{"compound": "Cu2GeS3", "space_group": "Cmc21", "method": "HSE", "net magnetization [μ_B/atom]": 0.00}
{"compound": "Zr₂₃O₄N₂₈", "space_group": "C2/m, No. 12", "method": "r²SCAN", "net magnetization [μ_B/atom]": 0.00}
{"compound": "Co₃CuAl₄", "space_group": "Im3̄m, No. 229", "method": "r²SCAN", "remark": "the magnetic order is undecided", "net magnetization [μ_B/atom]": 0.25}
{"compound": "ScZr2Co4Ge2Si2", "space_group": "Immm", "method": "r²SCAN", "net magnetization [μ_B/atom]": 0.00}
{"compound": "AlIrV₂O₈", "space_group": "Cmm2, No. 35", "method": "r²SCAN+U", "net magnetization [μ_B/atom]": 0.00}
{"compound": "AgCd2InS4", "space_group": "Cm", "method": "r²SCAN+rVV10", "net magnetization [μ_B/atom]": 0.00}
{"compound": "CaSb", "space_group": "P6₃/mmc, No. 194", "method": "r²SCAN", "net magnetization [μ_B/atom]": 0.00}
{"compound": "GeSi₃O₇", "space_group": "P3₂, No. 145", "method": "HSE", "net magnetization [μ_B/atom]": 0.00}
{"compound": "Hf₂GeB₂", "space_group": "P6₃/mmc, No. 194", "method": "r²SCAN", "net magnetization [μ_B/atom]": 0.00}
{"compound": "Ti₅NbC₄", "space_group": "C2/m, No. 12", "method": "r²SCAN", "remark": "the magnetic order is undecided", "net magnetization [μ_B/atom]": 0.06}
{"compound": "Zn₆Ni₂₃FeO₃₀", "space_group": "Cm, No. 8", "method": "r²SCAN+U", "net magnetization [μ_B/atom]": 0.10}
{"compound": "Cu₂SiS₃", "space_group": "P3₁, No. 144", "method": "r²SCAN", "net magnetization [μ_B/atom]": 0.00}
{"compound": "Sr₅Pt₂Ag₂Sb₄Cl₂", "space_group": "R3̄m, No. 166", "method": "r²SCAN", "net magnetization [μ_B/atom]": 0.00}
{"compound": "Sr4Zn2TaSbO10F2", "space_group": "Cm", "method": "r²SCAN", "net magnetization [μ_B/atom]": 0.00}
{"compound": "NaSr₇Cu₄(AsO₄)₇(SO₄)", "space_group": "Pm, No. 6", "method": "r²SCAN+U", "net magnetization [μ_B/atom]": 0.00}
{"compound": "TaRh", "space_group": "P4/mmm, No. 123", "method": "r²SCAN", "net magnetization [μ_B/atom]": 0.00}